{"compound": "CaCdGe2As4", "space_group": "I-4", "method": "HSE06 hybrid DFT", "computed band gap Eg [eV]": 0.42}
{"compound": "Sr12Al14O33 (S12A7)", "space_group": "I-4", "method": "PBE0", "high-frequency relative permittivity": 2.59, "lowest optical phonon frequency at Γ [cm⁻¹]": -32, "maximum phonon frequency ω_max at Γ (with NAC) [cm⁻¹]": 916}
{"compound": "In8As7P", "space_group": "F-43m", "method": "r2SCAN+rVV10", "r2SCAN Boltzmann-transport lattice thermal conductivity κl along the best-conducting direction at room temperature [W/(m·K)]": 26.64}
{"compound": "Ta3Mo", "space_group": "Fm-3m", "system": "spin-orbit: if heavy", "method": "Eliashberg theory (on r2SCAN's linear response, with PBEsol's spin-orbit correction)", "superconducting critical temperature Tc from the isotropic Eliashberg equations [K]": 3.9, "anisotropic Eliashberg Tc (r2SCAN, with any spin-orbit correction) [K]": 4.0, "electron-phonon mass enhancement parameter λ": 0.69, "logarithmic moment ω_log of the Eliashberg spectral function at the r2SCAN level, after any spin-orbit correction [meV]": 14.3, "γ (r2SCAN, with SOC correction if any) [mJ/(mol K²)]": 16.54, "clean-limit London penetration depth [nm]": 31}
{"compound": "Ag2MgGeS4", "space_group": "I-4", "system": "temperature: 300", "method": "Boltzmann equation in PET-MAD, on a structure that the potential relaxed and DFT didn't", "Tr(κL)/3 at room temperature (BTE, ML interatomic potential) [W/(m·K)]": 0.72, "MLIP-BTE lattice thermal conductivity κL in the best-conducting direction at room temperature [W/(m·K)]": 0.75, "lattice thermal conductivity along the least conductive direction at room temperature (BTE, machine-learned potential) [W/(m·K)]": 0.67, "lattice thermal conductivity anisotropy ratio κ_max/κ_min at room temperature (BTE, machine-learned potential)": 1.11, "average isotopically pure lattice thermal conductivity at room temperature (BTE, machine-learning potential) [W/(m·K)]": 0.73, "average fractional linewidth Γ/ω at room temperature from the phonon BTE with an ML potential [%]": 5.43}
{"compound": "Ca2P2Se6", "space_group": "P21/c", "method": "HSE06 hybrid DFT", "computed Eg^dir [eV]": 3.21}
{"compound": "Na3Ta12O31", "space_group": "Pm", "method": "r2SCAN meta-GGA", "E_form [eV per atom]": -2.98}
{"compound": "Cu2BeGeS4", "space_group": "I-42m", "method": "Boltzmann equation in r2SCAN", "relative coherence contribution to the lattice thermal conductivity at room temperature (BTE, r2SCAN) [%]": 1.61, "r2SCAN Boltzmann-transport lattice thermal conductivity anisotropy (highest/lowest direction) at room temperature": 1.10, "worst-direction phonon thermal conductivity kph at room temperature (Boltzmann transport, r2SCAN) [W/(m·K)]": 8.62, "mean phonon Γ/ω at room temperature (r2SCAN BTE) [%]": 2.06, "Tr(κL)/3 at room temperature from DFT (r2SCAN) and the Boltzmann transport equation [W/(m·K)]": 9.20}
{"compound": "CaAs", "space_group": "P-62m", "method": "HSE06 hybrid DFT", "computed Eg^dir [eV]": 1.60, "computed Eg^SOC [eV]": 0.28}
{"compound": "BaFe2O4 (barium monoferrite)", "space_group": "Cmc21", "method": "r2SCAN+U", "computed Eg^dir [eV]": 3.57, "computed Eg^SOC [eV]": 3.56}
{"compound": "CaCd2ZnSe4", "space_group": "I-4", "method": "Boltzmann equation in r2SCAN+rVV10", "relative coherence contribution to the lattice thermal conductivity at room temperature (BTE, r2SCAN) [%]": 6.04, "r2SCAN+rVV10 anisotropy ratio (max/min) of the lattice thermal conductivity at room temperature": 1.29, "κ_lat along the lowest-conductivity axis (T = 300 K, r2SCAN+rVV10) [W/(m·K)]": 1.63, "mean relative phonon linewidth at room temperature (dispersion-corrected r2SCAN) [%]": 2.4, "Tr(κL)/3 at room temperature from DFT (r2SCAN) and the Boltzmann transport equation [W/(m·K)]": 1.95}
{"compound": "ZrAl2Si", "space_group": "I-4m2", "method": "r2SCAN meta-GGA", "phonon-limited resistivity at room temperature along the most conductive direction (r2SCAN, with any spin-orbit correction) [micro-ohm cm]": 27.58}
{"compound": "BiTa7O19", "space_group": "P-6c2", "method": "r2SCAN meta-GGA", "ρ [g/cc]": 8.78, "decomposition energy ΔEd (compound minus competing phases) [meV/atom]": -10, "E_coh per atom [eV per atom]": 7.10}
{"compound": "Li2SrSnO4", "space_group": "I-42m", "method": "r2SCAN+rVV10", "magnetic moment per atom [μ_B/atom]": 0.00}
{"compound": "Ta2Cr2C3", "space_group": "C2/m", "method": "r2SCAN, from the optical spectrum", "Drude plasma frequency [eV]": 2.46}
{"compound": "Ho2O2(CN2)", "space_group": "P-3m1", "method": "r2SCAN+rVV10", "remark": "4f moments left out", "magnetic moment per atom [μ_B/atom]": 0.00}
{"compound": "Ba3(BO3)As", "space_group": "P63/mmc", "method": "r2SCAN+rVV10", "r2SCAN Boltzmann-transport lattice thermal conductivity κl along the best-conducting direction at room temperature [W/(m·K)]": 2.10}
{"compound": "Li4Ta3NbO12", "space_group": "R3", "method": "HSE06 hybrid DFT", "magnetic moment per atom [μ_B/atom]": 0.00}
{"compound": "SrCaCoN2", "space_group": "C2/m", "method": "r2SCAN meta-GGA", "E_form [eV per atom]": -0.69}
{"compound": "Mg2SnS4(100)", "space_group": "Pnma", "method": "r2SCAN meta-GGA", "surface energy [J/m²]": 0.45}
{"compound": "BaLa2Sc2O7", "space_group": "P42/mnm", "method": "Meep, on r2SCAN with the gap of HSE06", "metalens zone efficiency at 365 nm [%]": 64.9}
{"compound": "V4W3Al", "space_group": "Im-3m", "method": "r2SCAN meta-GGA", "remark": "with spin-orbit coupling", "decomposition energy ΔEd (compound minus competing phases) [meV/atom]": 31}
{"compound": "LaSnBO5", "space_group": "P31", "method": "HSE06 hybrid DFT", "magnetic moment per atom [μ_B/atom]": 0.00}
{"compound": "In8SbAs7", "space_group": "F-43m", "method": "r2SCAN+rVV10", "modulus of rigidity [GPa]": 27, "elastic modulus (E) [GPa]": 71}